First-principles data

| Formula | Space group | Functional | Remark | Computed electronic band gap [eV] |
|---|---|---|---|---|
| potassium holmium bismuth sulfide K2HoBiS4 | P2/m | r2SCAN+rVV10 | 4f levels left out | 2.48 |
| rubidium yttrium scandium telluride Rb3Y2ScTe6 | C2/m | HSE06 | - | 1.86 |